Calculated properties

B at the S position (B_S) in B1 ScS (doped with 3.7% boron) was studied in DFT-PBEsol, where its density of electronic states g(E) within roughly 0.4 eV on either side of the Fermi level equals 0.465 states/eV per atom.

In₄SnTe₅(100) (I4/mmm, no. 139) (d_slab = 4.4 Å) was studied in hybrid DFT (HSE06) (remark: doubtful: it includes the strain energy of another functional's geometry), where its surface energy equals 0.10 J/m².

Within vdW-DF2, Ir₃PtCu₄ (C2/m, no. 12) is found to have a density of electronic states g(E) within roughly 0.4 eV on either side of the Fermi level of 1.097 states/eV per atom.

Within hybrid DFT (HSE06), La at the Ba position (La_Ba) in BaCaZnSe₃ (Cmcm, no. 63) (substitution level 1/6) is found to have a theoretical largest energy gap near the Fermi level of 2.337 eV and a theoretical energy gap between occupied and unoccupied states of 0.000 eV.

Within AM05, a neutral Al vacancy (site 3 of 4) in GaAl7N8 (Fmm2) (48-atom cell) (remark: doubtful: the moment doesn't fit the electron count, so bands are partly filled on this k-mesh) is found to have a theoretical largest energy gap near the Fermi level of 3.129 eV and a theoretical energy gap between occupied and unoccupied states of 0.000 eV.

Within DFT (LDA), a neutral Br monovacancy (V_Br) (site 1 of 2) in Cs₂IrClBr₅ (I4mm, no. 107) (supercell size: 36 atoms, reference: pure elements) (remark: doubtful: it includes the strain energy of another functional's geometry) is found to have a defect formation enthalpy ΔH_f of 2.39 eV.

Cs₂CdTiO₄ (I4̄, no. 82) was studied in DFT-PBEsol, where its theoretical E_g equals 3.25 eV.

In at the Mg position (In_Mg) (13-fold site) in Mg₃RhAg₂ (P4/mmm, no. 123) (substitution level 1/12) was studied in DFT-PBEsol, where its density of electronic states g(E) within roughly 0.4 eV on either side of the Fermi level equals 0.295 states/eV per atom.

Within DFT-PBEsol, SrIrZnSn(112̄0) (R3m, no. 160) (d_slab = 6.6 Å) is found to have a work function Φ of 3.29 eV.

Within HSEsol, TaPt₂(001) (I4/mmm, no. 139) (d_slab = 8.4 Å) (remark: doubtful: it includes the strain energy of another functional's geometry) is found to have a surface energy of 2.86 J/m².

Within hybrid DFT (HSE06), BaSe₃(001) (Cmcm, no. 63) (d_slab = 8.8 Å) is found to have an electron affinity of 3.35 eV.

P at the Si position (P_Si) in a sheet of SiC (doped with 4.17% phosphorus) was studied in DFT-PBEsol, where its net magnetic moment of the simulation cell (spin only) equals 1 μ_B and its largest local magnetic moment (spin contribution) equals 0.126 μ_B.

A neutral Li interstitial in HfVBr6 (P-31m) (24-atom cell) was studied in MS0, where its theoretical largest energy gap near the Fermi level equals 0.786 eV and its theoretical energy gap between occupied and unoccupied states equals 0.000 eV.

CdS(112̄0) (R3m, no. 160) (d_slab = 10.3 Å) was studied in DFT (r2SCAN), where its surface energy equals 0.44 J/m².

TaRuCo(101̄0) (P6₃/mmc, no. 194) (d_slab = 7.3 Å) was studied in DFT-PBEsol, where its density of electronic states g(E) within roughly 0.2 eV on either side of the Fermi level equals 0.638 states/eV per atom, its spin polarisation in the vicinity of the Fermi level equals -24.08 % and its largest local magnetic moment (spin contribution) equals 0.883 μ_B.

Within DFT (LDA), BaYCuNiO₅ (P4mm, no. 99) is found to have a density of electronic states g(E) within roughly 0.4 eV on either side of the Fermi level of 0.435 states/eV per atom.

Within LAK, the (110) surface of AgTeI (C2/m) (11.7 Å film) (remark: doubtful: it includes the strain energy of another functional's geometry) is found to have a surface energy of 0.29 J/m².

C at the F position (C_F) (2-fold site) in CaAg₅F₈ (I4̄, no. 82) (substitution level 1/16) was studied in DFT-PBEsol, where its substitutional energy equals 4.26 eV.

YbHg(110) (Pm3̄m, no. 221) (d_slab = 7.8 Å) was studied in DFT (r2SCAN), where its surface energy equals 0.87 J/m².

SrPdSb(112̄0) (P6₃/mmc, no. 194) (d_slab = 4.5 Å) was studied in DFT (r2SCAN), where its theoretical E_g equals 0.00 eV.

Within DFT-PBEsol, ZrTiZnGa (I4̄m2, no. 119) is found to have a density of electronic states g(E) within roughly 0.4 eV on either side of the Fermi level of 0.771 states/eV per atom.

The (100) surface of Cs2NiCl5 (I4mm) (10.8 Å film) was studied in HISS, where its electron affinity equals 5.91 eV.

Within BEEF-vdW, the (110) surface of ScTe (P4/nmm) (8.4 Å film) is found to have a density of electronic states g(E) within roughly 0.2 eV on either side of the Fermi level of 0.600 states/eV per atom.

A neutral Co monovacancy (V_Co) in LiZrCoGe (F4̄3m, no. 216) (supercell size: 32 atoms, reference: pure elements) was studied in DFT (r2SCAN), where its defect formation enthalpy ΔH_f equals 2.07 eV.

A (010) surface slab of Ba₂PtAuAl₄ (slab thickness of about 8 Å, indexed in the ordered cell, Al atoms nearest the surface replaced with Ga) was studied in DFT-PBEsol, where its work function Φ equals 3.64 eV.

ZrNbSn₂Te₄Se₄ (Pm, no. 6) was studied in rev-vdW-DF2, where its ΔH_f equals -0.51 eV atom⁻¹.

SiSbSe₃ (R3̄, no. 148) was studied in SevenNet-0+D3(BJ) (machine-learned potential) (remark: without LO-TO splitting), where its top zone-centre optical mode equals 483 1/cm.

Within DFT (r2SCAN), Hg at the Ga position (Hg_Ga) in a sheet of InGaSTe (substitution level 1/9) (remark: doubtful) is found to have a work function Φ of 5.78 eV.

MgPd₅Ag₄ (P4/mmm, no. 123) was studied in DFT-PBEsol, where its bulk modulus K equals 143 GPa.

Within WC, Ti₃AsSe₃(112̄0) (P6₃/m, no. 176) (d_slab = 9.8 Å) is found to have a theoretical E_g of 0.00 eV.

Within DFT-PBEsol, La₃LuCo₂Sn₅ (Cm, no. 8) is found to have an average volume per atom of 24.2 Å^3/atom.

Within hybrid DFT (HSE06), In₃GaAs₂Sb₂ (Amm2, no. 38) is found to have a theoretical energy gap between occupied and unoccupied states of 0.000 eV.